r²SCAN+rVV10 gives the (103) AuTh$_{2}$Ge$_{3}$ surface (space group Imm2) an E$_{surf}$ of 1.08 J m⁻².
r²SCAN+rVV10 gives the (110) orthorhombic IrV surface an E$_{surf}$ of 2.96 J m⁻².
r2SCAN gives the (110) Hg$_{2}$Pd surface (space group P4/mmm) an E$_{surf}$ of 0.74 J m⁻².
r2SCAN predicts that the (011) VAs surface (space group Cmcm) has an E$_{surf}$ of 1.48 J m⁻².
r2SCAN gives the (0001) Pt$_{14}$Li$_{7}$Cs$_{2}$ surface (space group P$\bar{6}$) (another cut) an E$_{surf}$ of 0.52 J m⁻².
r²SCAN+rVV10 gives the (111) IrOsYb$_{2}$ surface (space group Fm$\bar{3}$m) an E$_{surf}$ of 2.23 J m⁻².
PBE gives the (011) B19 IrW surface an E$_{surf}$ of 2.89 J m⁻².
r²SCAN+rVV10 predicts that the (10-11) surface of Ba3MgS3Cl2 (space group P63/mcm) has an E$_{surf}$ of 0.62 J m⁻².
r²SCAN+rVV10 predicts that the (0001) In$_{2}$O$_{3}$ surface (space group P$\bar{3}$m1) has an E$_{surf}$ of 0.56 J m⁻².
r²SCAN+rVV10 gives the (110) AuPtLa$_{2}$ surface (space group Fm$\bar{3}$m) an E$_{surf}$ of 0.93 J m⁻².
r2SCAN gives the (100) GaCa$_{6}$AsO$_{2}$ surface (space group Fm$\bar{3}$m) an E$_{surf}$ of 0.90 J m⁻².
r²SCAN+rVV10 gives the (103) surface of Ce2BiN2 (space group I4/mmm) an E$_{surf}$ of 0.94 J m⁻².
r²SCAN+rVV10 gives the (0001) WSiO$_{5}$ surface (space group P321) (another cut) (remark: may be polar) an E$_{surf}$ of 2.39 J m⁻².
r2SCAN predicts that the (10$\bar{1}$7) alpha-AlLiO$_{2}$ surface has an E$_{surf}$ of 1.25 J m⁻².
r2SCAN predicts that the (31$\bar{2}$) AlAcSi surface (space group C2/m) has an E$_{surf}$ of 0.92 J m⁻².
r²SCAN+rVV10 predicts that the (10$\bar{1}$7) SnPbTe$_{2}$ surface (space group R$\bar{3}$m) has an E$_{surf}$ of 0.38 J m⁻².
r2SCAN predicts that the (10$\bar{1}$1) AgBaAs surface (space group P6$_{3}$/mmc) has an E$_{surf}$ of 0.70 J m⁻².
PBE gives the (001) AlLa$_{2}$Ge surface (space group Amm2) an E$_{surf}$ of 0.57 J m⁻².
PBE gives the (001) Ru$_{4}$ThCsAs$_{4}$ surface (space group P4/mmm) an E$_{surf}$ of 0.25 J m⁻².
r²SCAN+rVV10 predicts that the (0001) surface of RbLaPt4 (space group R-3m) (another cut) has an E$_{surf}$ of 0.77 J m⁻².
r²SCAN+D4 predicts that the (01$\bar{1}$3) 1T-GeI$_{2}$ surface has an E$_{surf}$ of 0.15 J m⁻².
r²SCAN+rVV10 predicts that the (001) LiOH surface (space group P4/nmm) has an E$_{surf}$ of 0.17 J m⁻².
PBE predicts that the (0001) C14 Laves phase Tc$_{2}$Sc surface has an E$_{surf}$ of 2.20 J m⁻².
r²SCAN+rVV10 gives the (0001) La$_{8}$Ca$_{3}$N$_{9}$H$_{2}$ surface (space group R3m) an E$_{surf}$ of 0.59 J m⁻².